Ta3Rh (Pm-3n): calculated and measured properties

Band gap
- expt.: 0 eV (A15, a metal, no gap)
- calculated, r2SCAN: 0.00 eV
- calculated, OFR2: 0.00 eV
- calculated, r²SCAN-L: 0.00 eV
- calculated, r²SCAN+SOC: 0.00 eV
- calculated, PBEsol+DMFT: 0.00 eV
- calculated, PBEsol: 0.00 eV
- calculated, HSE06: 0.00 eV
- calculated, WC: 0.00 eV
- calculated, optB88-vdW: 0.00 eV
- calculated, rev-vdW-DF2: 0.00 eV
- calculated, LAK: 0.00 eV
- calculated, MS2: 0.00 eV
- calculated, HISS+SOC: 0.00 eV
- calculated, LDA: 0.00 eV